Simulation summary

compound; symmetry; theory; elastic stiffness coefficient c44 [GPa]; ν_VRH; longitudinal sound speed in the polycrystalline material [km/s]; S-wave velocity of the polycrystalline material [km/s]; Debye temperature from elastic constants [K]
YSc2Al2Sb5; R3m; MACE-MPA-0 (machine-learned potential); 35.29; 0.281; 4.153; 2.293; 257.7